First-principles data

We ran HSE06 on r2SCAN geometries on a Ga atom (bonded to 4 O at 1.81 to 1.91 Å) in amorphous indium gallium zinc oxide with an atomic ratio of In:Ga:Zn = 3:2:1 (sample 1, generated by quenching, no defect introduced) (remark: such values missed their lab check; a learned potential made the glass) and found that its gallium-71 quadrupolar coupling C_Q is 18.8 MHz.
We ran r2SCAN+rVV10 on the reaction SiH2(NEt2)2 → SiH(NEt2)2* + H* (SiH2(NEt2)2 = bis(diethylamino)silane) at a full inhibitor layer of aniline (bound by aniline → C6H6N* + ½ H2; 2.0 per nm²) on bare W(110) (1.48 nm² cell) (remark: not checked against measurements; from a constrained structure, not a true saddle) and found that its transition-state energy relative to the separated reactants is -2.27 eV and its transition-state energy difference between the inhibited and uninhibited surfaces (inhibited − uninhibited, each at its best site) is 1.69 eV.
We ran r2SCAN with a full core hole on an O atom (neighbours Zn at 1.97 Å (which has 4 O), Ga at 1.99 Å (5 O), In at 2.13 Å (5 O), Zn at 2.16 Å (5 O)) in non-crystalline InGaZnO4 (defect-free quenched configuration #2, spectral broadening 1 eV, measured ZnO peak used as the energy calibration standard) (remark: such values missed their lab check; a learned potential made the glass) and found that its O K-edge XANES onset energy at σ = 0.25 Mb is 531.78 eV, its O K-edge absorption centroid position in the 528–548 eV window is 538.48 eV, its O K-edge XANES peak energy (peak 1 of 4) is 533.3 eV, its E_peak (O K-edge XAS, 2nd of 4 peaks) is 535.7 eV, its O K-edge XAS peak energy E_peak (3rd of 4) is 537.7 eV and its photon energy of the 4th of 4 absorption maxima at the oxygen K edge is 540.4 eV.
We ran r²SCAN on the V_N defect in hexagonal BN (defect charge +1, lattice constants taken from experiment) (remark: the vacancy's electrons may be shared out unevenly) and found that its average net Bader charge of 2 boron atoms at a distance of 1.4 Å from the defect centre is 1.71 e, its Bader atomic charge at a single B site (distance to defect centre: 1.5 Å) is 1.70 e, its average net Bader charge of 3 nitrogen atoms at a distance of 2.4 Å from the defect centre is -2.22 e, its average net Bader charge of 3 nitrogen atoms at a distance of 2.5 Å from the defect centre is -2.22 e, its average net Bader charge of 3 boron atoms at a distance of 2.9 Å from the defect centre is 2.23 e and its average net Bader charge of 2 boron atoms at a distance of 3.3 Å from the defect centre is 2.22 e.
When SiI4 on an otherwise clean Mo(110) surface (coverage 0.89 per nm², reacted: split into Si (on Mo) and 4 × I (on Mo), 4 I-Si bonds opened) is calculated with r2SCAN+rVV10 (remark: this method missed its lab check), the ΔE_ads, reactive, from the gas phase (exothermic < 0) is -9.50 eV.
When a surface Ti atom (bonded to H and 5 N; 0.1 Å above the adsorbate-free surface's top heavy atom) beside reacted tBuCOOH (split into C5H9O2 (on Ti) and H (on Ti)) on TiN(100) (clean surface) (surface concentration Γ = 0.86 nm⁻²) is calculated with r2SCAN+rVV10 (remark: other products may be lower), the d_Ti-H is 1.76 angstrom, the min. Ti-N bond distance is 2.11 angstrom and the distance from Ti to its farthest bonded N neighbor is 2.22 angstrom.
We ran ωB97M-V/SMD//B3LYP-D4 on the aqueous-phase attack of the H2F3⁻ ion that cleaves the Si–N bond of SiF3-NHSiH3 (a cluster representing silicon nitride) (explicit solvation by 3 further H2O, 1 mol dm⁻³ etchant, by an associative mechanism) (remark: this method missed its lab check; ωB97M-V's Si-N barriers are far below those from measured etch rates) and found that its gas-phase electronic energy term in the Gibbs free energy barrier ΔG‡ at 25 °C is 26.2 kJ/mol, its implicit-solvent correction to the activation free energy at 25 °C is 28.5 kJ/mol, its zero-point correction to the Gibbs free energy barrier at 25 °C is -10.6 kJ/mol, its thermal enthalpy correction to ΔG‡ (excluding ZPE) at 25 °C is 2.9 kJ/mol and its entropy term (-TΔS) of the free energy barrier at 25 °C is -8.9 kJ/mol.
When a (31-42) twin boundary in hcp zirconium is calculated with GGA-PBEsol (remark: the same calculation in r2SCAN missed its lab check; may depend on the cell's size; the boundary is a wide layer), the grain boundary energy is 0.601 J m⁻².
When the reaction O-WF5* + ZnEt2 → O-WEtF4* + ZnEtF (ligand swap with a co-reactant; following O-H* + WF6 → O-WF5* + HF; the grafted W is bonded to one O of the surface) on α-cristobalite SiO2(101) with 4.9 single silanols per nm² (1.63 nm² cell) is calculated with RPBE//r2SCAN+rVV10 (remark: not checked against measurements), the adsorption energy of the reactant before it reacts (negative values mean binding) is 0.43 eV, the ΔE_rxn from the separated reactants to the separated products is 0.70 eV, the reaction energy at the most stable site found, from separated reactants to separated products is 0.71 eV, the E_rxn with the gaseous product still adsorbed, relative to the separated reactants is 0.64 eV and the energy cost of desorbing the gaseous product from the surface is 0.05 eV.
When the gas-phase dissociative electron attachment e⁻ + WCl5 → WCl4⁻ + Cl is calculated with B2GP-PLYP-D3(BJ)//ωB97X-D3(BJ) (remark: not checked against measurements), the Eth (thermochemical, 0 K) is 0.78 eV.
We ran ωB97X-D3(BJ) on gaseous NiCp(OH)⁻ (doublet, anion of: (cyclopentadienyl)(hydroxo)nickel) and found that its zero point energy (ZPE) is 2.567 eV.
When gaseous AuF3 (name: gold trifluoride) is calculated with ωB97X-D3(BJ), the zero point energy (ZPE) is 0.157 eV.
When the reaction of the H2PO4⁻ anion with Zr(OH)3–OZr(OH)3 (model compound for ZrO2) that cleaves the Zr–O linkage in water (3 additional explicit water molecules, 1 M etchant, pathway in which the metal first binds the incoming group) is calculated with PBE0-D3(BJ)/SMD//B3LYP-D4 (remark: this method missed its lab check; includes the metal's uptake of water; the metal may hold too few waters; forms with a further bridge, which can be much lower, were left out), the G(INT3) − G(separated reactants) at 25 °C with the bond intact and a new non-water group bound to the metal is -103.8 kJ/mol, the G(TS4) − G(separated reactants) for Zr-O cleavage at 25 °C is -59.9 kJ/mol and the product-complex free energy at 25 °C, referenced to the free reactants is -67.6 kJ/mol.
When interstitial Pt diffusion in wurtzite GaN (space group P63mc, hexagonal) (path: the lowest for long-range travel within one plane, charge 0) is calculated with r²SCAN (remark: not checked against measurements), the lowest principal value of the migration dipole tensor, P_saddle − ⟨P_ground⟩ with the ground state averaged over its orientations (positive when it dilates the lattice) is -5.1 eV, the second-largest eigenvalue of the migration dipole tensor P_sad − ⟨Pgs⟩, ground state averaged over its orientations, positive sign for dilation is -0.9 eV and the largest principal value of the saddle-point elastic dipole tensor relative to the orientationally averaged ground-state dipole tensor (positive for lattice expansion) is 9.9 eV.
When C2H6 adsorbed on Si(100)-(2×1), with one H on each dimer atom (coverage 0.85 per nm², intact) is calculated with RPBE-D3//r2SCAN+rVV10 (remark: not checked against measurements), the adsorbate binding energy Eb (more negative = stronger binding) is -0.19 eV.
When the reaction CF3C2H4SH → C3H4F3S* + H* (by S-H scission) on OH-terminated amorphous HfO2 (6.7 OH nm⁻²) (1.19 nm² periodic slab model) is calculated with HSE06-D3(BJ)//r2SCAN+rVV10 (remark: not checked against measurements; one patch of a glass that a learned potential made; the product is barely a minimum), the reaction energy to the adsorbed products, relative to the separated reactants is -1.02 eV.